{"compound": "Co₉Se₈", "space_group": "I4/mmm", "system": "neutral native cobalt interstitial, 34 atoms/cell", "method": "DFT-PBEsol", "largest displacement of a host atom [angstrom]": 0.172}
{"compound": "LaCo₂B₂", "space_group": "I4/mmm", "system": "neutral interstitial oxygen, 25 atoms/cell", "method": "DFT-r2SCAN", "largest displacement of a host atom [angstrom]": 0.299}
{"compound": "YbPdBi", "space_group": "F-43m", "system": "neutral Pd interstitial, 24-atom cell", "method": "DFT-r2SCAN", "largest displacement of a host atom [angstrom]": 0.065}
{"compound": "Pa₃P₄", "space_group": "I4̄3d", "system": "neutral interstitial hydrogen, 28 atoms/cell", "method": "DFT-r2SCAN", "largest displacement of a host atom [angstrom]": 0.121}